LaMgGa in P-62m
functional: r²SCAN
plasmonic figure of merit −ε′/ε″ at 633 nm: 0.19
fraction of incident sunlight absorbed by an opaque specimen: 39 %
luminous transmittance of a 10 nm thick film: 18 %
hyperbolic spectral bandwidth Δ(ħω): 0.00 eV
mean imaginary dielectric constant ε₂ due to interband transitions at wavelengths of 800 to 2500 nm: 37

Sc4RhPt2Ag in R-3m
functional: r²SCAN
wavelength of the reflectance dip: 450 nm
reflectance at the dip: 22 %

Ba2As2TeO9 in P-1
functional: r²SCAN
theoretical smallest direct band-gap energy Eg,dir: 4.28 eV
theoretical band gap including spin-orbit coupling: 4.25 eV

EuPS3 in P21/c, 151Eu Mössbauer spectroscopy
functional: r²SCAN
isomer shift at Eu nuclei (EuF3 standard): -13.4 mm/s
Eu quadrupole interaction eQV_zz: -5.30 mm/s
EFG Vzz (Eu): -4.21 ×10²¹ V/m²
Eu quadrupolar asymmetry parameter ηQ: 0.55